Computed values

## Cu2SnS3 (dicopper tin trisulfide) (space group Cm), atomic ordering with Imm2 symmetry
LAK results
remark: doubtful: it includes the strain energy of another functional's geometry
total-energy difference E − E(ordered Cc): 0.132 meV/atom

## Ga2AlN3 (space group Cm)
revPBE results
remark: doubtful: it includes the strain energy of another functional's geometry
total-energy difference E − E(ordered Cc): 3.929 meV/atom